{"formula": "NdSb3Se6", "sg": "P2_1/m", "xc": "HSE06 hybrid DFT", "remark": "4f levels left out", "theoretical least direct gap [eV]": 1.18, "theoretical band gap with spin-orbit coupling [eV]": 1.03}